Computed values

When the CoFeNi (100) surface (Imm2) (3.6 Å film) is calculated with SevenNet-l3i5 (machine-learned potential), the surface energy σ is 2.3 J/m^2.
When O-site N (next to 4 Zn) in CdO2Zn (P3m1) (1 in 16) is calculated with HSE06, the total magnetic moment per cell is 1.012 μB and the maximum spin magnetic moment on a single atom is 0.441 μB.